- GeSSe (Cc): LDA (remark: doubtful: it includes the strain energy of another functional's geometry) relative energy vs. I212121 ordering 0.537 meV atom⁻¹